{"compound": "TiW", "space_group": "Cmmm", "system": "-1% (001) biaxial strain", "method": "EAM (force field)", "mean atomic volume [Å³ per atom]": 16.6}
{"compound": "magnesium tin nitride", "space_group": "P3m1", "system": "-1% (0001) biaxial strain", "method": "MACE-MPA-0+D3(BJ) (machine-learned potential)", "mean atomic volume [Å³ per atom]": 14.0}
{"compound": "RbFeF3", "space_group": "Pm-3m", "method": "PBEsol", "remark": "not the ground state", "mean atomic volume [Å³ per atom]": 14.1}
{"compound": "Sn4C9Si3", "space_group": "P3m1", "method": "MACE-MPA-0 (machine-learned potential)", "mean atomic volume [Å³ per atom]": 13.4}
{"compound": "PtTl4", "space_group": "Im-3m", "system": "at 2 GPa", "method": "LAK", "mean atomic volume [Å³ per atom]": 32.4}
{"compound": "SrMgSe2", "space_group": "R-3m", "system": "+1.5% (0001) biaxial strain", "method": "PBEsol", "mean atomic volume [Å³ per atom]": 25.2}
{"compound": "Mg5Zn2O7", "space_group": "R-3m", "system": "+1.5% [11-20] uniaxial strain", "method": "SevenNet-l3i5 (machine-learned potential)", "mean atomic volume [Å³ per atom]": 9.9}
{"compound": "TaSbO5", "space_group": "I4mm", "system": "at 2.5 GPa", "method": "PBEsol", "mean atomic volume [Å³ per atom]": 18.2}